Computed values

| Compound | Space group | System | experiment | Functional | Remark | Result |
|---|---|---|---|---|---|---|
| beta-WB | Cmcm | neutral C interstitial, 28-atom cell | - | PBEsol | - | density of electronic states g(E) within roughly 0.4 eV on either side of the Fermi level 0.371 states/eV per atom |
| Al2PAs | R-3m | (11-20) slab, t_film = 9.1 Å | - | RPBE | - | workfunction 4.5 eV |
| hexagonal TiB2 | - | molybdenum substitutional on titanium (Mo_Ti), 1 of 8 replaced | - | PBE | doubtful: it includes the strain energy of another functional's geometry | energy of substitution 1.9 eV |
| Zn2TeSe | P-4m2 | neutral Zn-on-Te antisite, 32-atom cell | undoped ZnSe0.5Te0.5 (alloy, F-43m): band gap = 2.3 eV | revPBE+D3(BJ) | - | calculated largest spacing between adjacent energy levels near the Fermi level 1.094 eV; calculated HOMO-LUMO energy gap ΔEHL 1.094 eV |